Simulation summary

With DD-r2SCANH, we obtain for the neutral v_V defect in V₂NiF₁₂ [P1̄, triclinic] (45-atom supercell) a calculated energy of the lowest unoccupied state relative to the highest occupied state of 2.373 eV and a largest local spin magnetic moment μ_spin of 1.988 Bohr magnetons.

With PBEsol, we obtain for the Si_P defect (site 3 of 3) in Al₃Ga₄P₃Sb₄ [R3m, rhombohedral] (16.7% Si doping) a calculated energy of the lowest unoccupied state relative to the highest occupied state of 0.000 eV.